Simulation summary

tetragonal Ag32Li8IF39 in P4, no. 75 by DFT-r2SCAN => net spin moment 0.00 μB per atom
Rb2PtTeO5 in P21/m by DFT-r2SCAN => net spin moment 0.00 μB per atom
tetragonal GaCsSb4Si2Se12 in I-42d, no. 122 by r2SCAN+rVV10 => net spin moment 0.00 μB per atom
K2PbZnO4 in P2/c by DFT-r2SCAN => net spin moment 0.00 μB per atom
Cu3PSe4 in I-42m by HSEsol => net spin moment 0.00 μB per atom
Ta2FeNiGe2 in Pmn21 by DFT-r2SCAN => net spin moment 0.00 μB per atom
Cu2O in I41/amd by DFT-r2SCAN => net spin moment 0.00 μB per atom
rhombohedral BiY4Sb3 in R-3m, no. 166 by DFT-r2SCAN => net spin moment 0.00 μB per atom